hybrid DFT (HSE06) run on AgCuZnSiTe4 (space group I-4) finished: phonon thermal conductivity κph at room temperature in the best heat-conducting direction, calculated with HSE06 = 3.03 W/m·K
hybrid DFT (HSE06) run on monoclinic Al₂CaO₄ (space group P2₁/m) finished: phonon thermal conductivity κph at room temperature in the best heat-conducting direction, calculated with HSE06 = 20.89 W/m·K